crystal; symmetry; theory; largest paramagnetic-state d-shell local moment at long times [μ_B]; largest unscreened (instantaneous) d-shell local moment [μ_B]; effective mass enhancement
Co2Pt2NiAl; C2/m; PBEsol+DMFT; 1.316; 1.765; 3.487